DFT results

formula & space group & case & functional & remark & result \\
\hline
ZrN & No. 225 & random distribution of O on the N sublattice, defect-to-lattice-site ratio 2.9:100, corresponding to 6% of the nitrogen positions & r2SCAN on PBEsol geometries & - & g(E_F), electronic density of states per atom at the Fermi level 0.31 states/(eV atom) \\
diamond cubic Si & Fd-3m & Cr on Si's site, neutral, 2 unpaired electrons, 1e20 defects/cm³ & PBEsol (partly with r2SCAN force constants) + T-matrix and Boltzmann transport & the same calculation in r2SCAN missed its lab check; leaves out scattering by the defect's spin or reorientation; from a small supercell, whose images affect the defect strongly & ⟨τ_ph-def⁻¹⟩ at 1 THz (mass difference only) 0.025 ns⁻¹; ⟨τ_ph-def⁻¹⟩ at 1.5 THz (mass difference only) 0.15 ns⁻¹; ⟨τ_ph-def⁻¹⟩ at 2 THz (mass difference only) 0.61 ns⁻¹; ⟨τ_ph-def⁻¹⟩ at 3 THz (mass difference only) 13 ns⁻¹; ⟨τ_ph-def⁻¹⟩ at 4 THz (mass difference only) 30 ns⁻¹; ⟨τ_ph-def⁻¹⟩ at 6 THz (mass difference only) 18 ns⁻¹ \\
6-atom Ir cluster on the hydroxylated α-Al₂O₃(0001) surface (bridging OH density 15.3 nm⁻²) & - & putative global minimum, unreacted with the surface & PBEsol & the same calculation in r2SCAN+rVV10 missed its lab check & cluster binding energy per atom vs. separated adatoms on the surface (positive = bound) 3.48 eV; detachment energy of one atom to an isolated adatom 5.14 eV; formation energy per metal atom (reference: bulk metal) 3.15 eV; cohesive energy per atom of the adsorbed cluster, including its bonding to the surface, vs. free atoms (positive = bound) 5.22 eV; fragmentation energy into adsorbed clusters of 4 and 2 atoms 5.25 eV; fragmentation energy into adsorbed clusters of 3 and 3 atoms 6.24 eV \\
the aqueous equilibrium [Sn(H2O)5]²⁺ + C2H7NO ⇌ [Sn(C2H8NO)(OH)(H2O)3]²⁺ + H2O & - & ligand, in any protonation state: ethanolamine & ωB97M-V/SMD//B3LYP-D4 with no outer waters & this method missed its lab check; the method's mean absolute error on like measurements is 8.1 log units & decadic logarithm of the complexation constant at 25 °C 7.3; standard reaction Gibbs energy at 25 °C -41.8 kJ mol⁻¹ \\
polar orthorhombic (Pca21) ZrO2 with Sr on 3.12% of the cation sites and compensating vacancies on 1.56% of the O sites & - & (001) film at +1% biaxial strain, one quasi-random Zr31SrO63 cell, uniform polarization reversal through the tetragonal structure & r2SCAN+rVV10 & the tetragonal structure is distorted & cell volume per cation at the saddle point 34.74 Å3; computed energy band gap (at the transition state) 4.25 eV \\
wurtzite Al0.75Sc0.25N with In on 4.17% of the cation sites & - & stress-free, one quasi-random Al34Sc12In2N48 cell & r2SCAN+rVV10 & this method missed its lab check & high-frequency relative permittivity ε_∞ perpendicular to c 4.88; electronic dielectric constant along [0001] 5.10 \\
O vacancy in the vicinity of the a-InGaZn₄O₇/a-HfO₂ interface & - & 2.7 Å into the amorphous InGaZn4O7 from interface 1, total charge +1, reaction: H in the O vacancy → the vacancy + H on a nearby anion & HISS + transition-state theory with a kT/h prefactor & one path at one site in one model; the reactants have a lower arrangement; not checked against measurements & log10 of the forward rate constant (s⁻¹) from the ZPE-corrected barrier at 125 °C -5.0; log10 of the forward rate constant (s⁻¹) from the ZPE-corrected barrier at 400 °C 2.6 \\
ZrO₂(1̄11) (monoclinic, clean surface) & - & adsorbed product of the step Hf(NEtMe)4 → Hf(NEtMe)3* + NEtMe*, at a coverage of 0.75/nm² & r2SCAN on r2SCAN+rVV10 geometries & the product may have lower forms & adsorbate-induced VL shift vs. the surface before adsorption -0.81 eV \\